r²SCAN with HSE06 band edges run on rutile O₂Sn, native tin interstitial (remark: further charges may be stable) finished: unpaired-spin count for q = +4 = 0.00, unpaired-spin count for q = +3 = 1, unpaired-spin count for q = +2 = 0.00
DD-RSH-CAM run on Ge₂S₃ (#62), phosphorus-for-sulfur substitution, Wyckoff site 4c, atomic coordinates 0.03, 0.25, 0.4 finished: (+/-) charge transition level above the VBM = 0.31 eV, (+/-) charge transition level below the CBM = 0.79 eV